We ran r²SCAN on P substituting for Ge in Si3Ge (space group Imm2, No. 44) (1-in-8 replacement) and found that its lattice parameter a is 3.854 Å, its b lattice parameter is 12.69 Å, its c-axis length is 6.716 Å, its average distance from the dopant site to its 4 nearest neighbors is 2.359 Å and its ΔV/V (per-atom volumes) is -0.830 %.
We ran PET-MAD-S 1.6 (machine-learned potential) on the (11-20) surface of AuCuSnBi (space group P3m1) (4.4 Å film) and found that its surface energy σ is 0.57 J/m².